First-principles data

Task: estimate the r2SCAN, for the best-conducting or the mean polarisation result for SrSnBi2 [P4/mmm, No. 123].
Answer: energy of the lowest plasmon for the best-conducting or the mean polarisation 12.44 eV

Task: estimate the r²SCAN result for SbSBr [Pnma, No. 62].
Answer: electronic permittivity by r2SCAN 7.34